Computed values

DFT-r2SCAN predicts that Cl at the Rh Σ11 (113) symmetric tilt GB with [1-10] tilt axis (fcc) (one solute per 0.84 nm² of GB, occupying the Rh site that is most compressed) (remark: this method missed its lab check) has a solute segregation energy, referenced to a substitutional site in bulk Rh (negative values favour segregation) of -0.05 eV.